Calculated properties

| Compound | Space group | System | Theory | Remark | Result |
|---|---|---|---|---|---|
| Al-substituted Si site in an a-SiO<sub>2</sub> stack with W(110) electrodes on both sides and 1.8 more O per square nanometre | - | site in the amorphous SiO<sub>2</sub> film with 4 O bonds, 9.5 Å from the electrode's outermost plane at interface 1, 8.8×10¹³ cm⁻² | HSE06 hybrid DFT | one site in one model; a lone defect's would differ; a hybrid's energy for a metal is a doubtful reference; not checked against measurements | formation energy at the electrode's Fermi level (against fcc Al and Si) 0.29 eV |
| OsY<sub>3</sub> | Pnma, orthorhombic | r2SCAN-relaxed structure, c < a < b | r2SCAN+SOC + Boltzmann transport with a constant mean free path | the same calculation in r2SCAN missed its lab check | n<sub>H</sub>(295 K) from the magnitude of the mean Hall coefficient 0.673 ×10²² cm⁻³; 295 K Hall mobility per nm of MFP 2.33 cm2/V·s |
| SiFCH3 adsorbed on Si-terminated hexagonal MoSi2(10-11) | - | - | optB88-vdW//rev-vdW-DF2 | the same calculation in rev-vdW-DF2 missed its lab check | ΔE<sub>f</sub> [CH<sub>4</sub>(g)/SiH<sub>4</sub>(g)/HF(g)/H<sub>2</sub>(g) reference] -1.86 eV |
| amorphous In-Ga-Zn oxide (In:Ga:Zn = 1:2:1) | - | Ga atom (neighbours O at 1.87, 1.88, 1.89, 1.94 and 2.11 Å; nearest metal Ga at 2.92 Å; 3.05 Å from the defect) at interstitial H (charge 0; as H on metal; nearest metals Ga at 1.7 Å, Ga at 2.7 Å, In at 2.9 Å, Ga at 3.0 Å and Ga at 3.1 Å) | LAK on r2SCAN geometries | a learned potential made the glass; the isotropic part lacks core polarization; this form is never the stable one in HSE06 | isotropic ⁶⁹Ga hyperfine interaction A<sub>iso</sub> -12.1 MHz; smallest-magnitude principal value of the ⁶⁹Ga hyperfine tensor -10.6 MHz; intermediate-magnitude ⁶⁹Ga A-tensor principal component -12.5 MHz; gallium-69 principal hyperfine parameter A of largest magnitude -13.2 MHz |
| amorphous Ta<sub>2</sub>O<sub>5</sub> with 4.7 OH per 100 Å² of surface | - | reaction C4H10O3P* + H2 → BuPO3H2 + H* at a full inhibitor layer of butylphosphonic acid (bound by BuPO3H2 + OH* → PC4H10O3* + H2O; 4.7 per nm²), 1.27 nm² surface unit cell, gas-phase pressure of 10 Pa | transition-state theory on ωB97M-V//r2SCAN+rVV10 | r2SCAN+rVV10 missed its lab check on layers' densities and losses; one patch of a glass that a learned potential made; the loss may only thin the layer; the reference surface relaxed to a lower form; the slab has a lower form | log10 of the net rate per site in s⁻¹ at 150 °C, ignoring competing reactions -22.8; log10 of the net rate per site in s⁻¹ at 250 °C, ignoring competing reactions -16.3; log10 of the net rate per site in s⁻¹ at 350 °C, ignoring competing reactions -12.0; log10 of the net rate per site in s⁻¹ at 450 °C, ignoring competing reactions -8.8 |
| 4H-SiC (P63mc) doped with 7.6×10²⁰ cm⁻³ Sb (1.56% of the Si sublattice) | - | neutral impurity under periodic boundary conditions, hexagonal-layer site surrounded by 4 C, site-symmetry group 3m, cell held at the undoped r2SCAN lattice, without spin-orbit coupling | LAK on r2SCAN geometries | not checked against measurements; another form is close in energy, and other methods may prefer it | electron Fermi energy (E<sub>F</sub> − E<sub>c</sub>) from the unperturbed host band structure at the same carrier concentration 0.284 eV; D(E<sub>F</sub>) for rigid bands of the pure host at matched electron density 5.8e+21 per eV per cm³ |
| decomposition of chemisorbed or physisorbed AlH<sub>3</sub> to surface-bound AlH<sub>2</sub> and H on Al/Rh-terminated RhAl(110) | - | - | harmonic transition-state theory on RPBE//rev-vdW-DF2 | - | log₁₀ of the forward rate constant k<sub>f</sub> (s⁻¹) at 200 °C 12.8; log₁₀ of the forward rate constant k<sub>f</sub> (s⁻¹) at 300 °C 12.9; log₁₀ of the forward rate constant k<sub>f</sub> (s⁻¹) at 400 °C 12.9; log10 of the reverse rate constant in s⁻¹ at 300 °C, per site at unit coverages 12.3; base-10 logarithm of the reactive sticking coefficient at 300 °C 0.0 |
| AlN(10-10) with Al-NH<sub>2</sub> and N-H surface groups, one on each top Al and N atom | - | reaction N-H* + SiH3(NiPr2) → N-SiH3* + HNiPr2 (first ligand exchange), surface cell area 0.93 nm² | transition-state theory on r2SCAN+rVV10 | this method missed its lab check on barriers; a higher saddle may lie on the way | log₁₀ of the first-order rate constant for reaction from the adsorbed state, in s⁻¹, at 100 °C 1.2; log₁₀ of the first-order rate constant for reaction from the adsorbed state, in s⁻¹, at 200 °C 3.3; log₁₀ of the first-order rate constant for reaction from the adsorbed state, in s⁻¹, at 300 °C 4.6; log₁₀ of the first-order rate constant for reaction from the adsorbed state, in s⁻¹, at 400 °C 5.5 |
| nitrogen substituting for oxygen in amorphous InGaZnO<sub>4</sub> | - | O site coordinated by one Ga (1.85 Å), one Zn (2.05 Å) and two In (2.16, 2.55 Å) in the pristine host | r2SCAN meta-GGA | a learned potential made the glass; not checked against measurements, and a related check on crystals missed; a single hole may be bound too weakly; one site in one model | (1+/0) defect level below the bottom of the conduction band 0.80 eV; (0/1−) defect level below the bottom of the conduction band 0.52 eV; (1+/0) defect level above the top of the valence band 0.46 eV; (0/1−) defect level above the top of the valence band 0.74 eV |
| splitting of CCHCCO* into co-products CCHC* and CO* on the (10-11) face of ruthenium | - | - | r2SCAN+rVV10//rev-vdW-DF2 | not checked against measurements | reaction energy E<sub>rxn</sub>, non-interacting separate adsorbates -0.90 eV |
| free-standing (100) slab of monoclinic (P21/c) HfO<sub>2</sub> with 6 cation layers | - | NH groups replacing surface oxygen one for one, 1 per 27 Å² on each face | one-shot HSE06 on r2SCAN+rVV10 orbitals and geometries | this method missed its lab check; sensitive to the arrangement of H; the k-mesh can miss a band edge | IP (bulk VBM, average of both sides) 7.09 eV |
| gas-phase reaction Ga(NEtMe)3 → Ga(NEtMe)2 + NEtMe | - | - | a collision-limit estimate on ωB97M(2)//PBE0-D3(BJ) | not checked against measurements | upper bound on log10(k∞/s⁻¹) at 200 °C -13.8; upper bound on log10(k∞/s⁻¹) at 300 °C -7.8; upper bound on log10(k∞/s⁻¹) at 400 °C -3.6 |